| Crystal | Space group | Case | Theory | Remark | Result |
|---|---|---|---|---|---|
| tetragonal Co₂AgCu | No. 139 | - | DFT (LDA) | - | total magnetic moment per atom 0.84 μB per atom |
| monoclinic In₂Ga₆N₇Sb | No. 6 | - | DFT-r2SCAN | - | average DOS within approximately ±0.4 eV of the Fermi level 0.093 states/eV per atom |
| monoclinic ordered ZnS₀.₅Te₀.₅ | No. 8 | neutral hydrogen at an interstitial site (Hᵢ), 36-atom simulation cell | DFT-PBEsol | - | max. displacement of host atoms 0.698 Å |
| cubic YFeF₆ | No. 225 | - | DFT-r2SCAN | - | lattice parameter a 8.209 Å; ρ 3.106 g/cm³; mean nearest-neighbour distance 1.962 Å; shortest interatomic contact 1.932 Å |
| monoclinic HfZr₃SeTe₇ | No. 6 | - | r2SCAN+D3(BJ) | - | average DOS within approximately ±0.4 eV of the Fermi level 0.203 states/eV per atom |
| monoclinic MgZrAu₆ | No. 12 | neutral vacant gold site (VAu) (next to 8 Au, 2 Mg and 2 Zr), 32-atom supercell, elemental reference states | r2SCAN+SOC | doubtful: it includes the strain energy of another functional's geometry | formation enthalpy 1.12 eV |
| chalcopyrite CuBSe₂ | - | - | r2SCAN+D3(BJ) | - | theoretical largest energy gap near the Fermi level 1.679 eV; theoretical occupied-unoccupied gap 1.679 eV |
| triclinic MgAuSe₂O₆ | No. 2 | neutral oxygen self-interstitial (Oᵢ), 30-atom supercell, elemental reference states | DFT-PBEsol | doubtful: it relaxed to a cell whose proportions differ from the given one's by over 8% | formation enthalpy -0.36 eV |
| hexagonal CaPtP(112̄0) | No. 194 | 8.0 Å thick film | r2SCAN+SOC | doubtful: it includes the strain energy of another functional's geometry | γ_surf 1.27 J/m² |
| rhombohedral Pb₃SnS₄(101̄0) | No. 166 | 4.8 Å thick film | DFT-r2SCAN | - | electron affinity (EA) 4.05 eV |
| trigonal Rh₂NiZn₃(101̄0) | No. 164 | 10.8 Å thick film | r2SCAN+rVV10 | - | average DOS within approximately ±0.2 eV of the Fermi level 0.647 states/eV per atom |
| rhombohedral SrAuAg₂(112̄0) | No. 160 | 4.7 Å thick film | DFT-r2SCAN | - | mean nearest-neighbour distance 2.888 Å; slab thickness d between the centres of the outermost atoms 2.461 Å; shortest interatomic contact 2.778 Å |
| AgZn₂GaS₄ | - | film, in (100) orientation,, ~11 Å slab cut parallel to the {110} planes of the tetragonal parent structure | HISS+SOC | - | theoretical E_gap 3.04 eV |
| Sr₃Co₂O₄Cl₂ | - | film, in (101) orientation,, thickness ~8 Å, Fe replacing the outermost Co atoms | GAM | - | theoretical E_gap 0.00 eV |
| ZnAl3 | P4/mmm | (110) surface, 8.0 Å film | HISS | - | average DOS within approximately ±0.2 eV of the Fermi level 0.350 states/eV per atom |
| monoclinic Ba₆O₅F | No. 12 | - | optB88-vdW | - | theoretical E_gap 0.00 eV |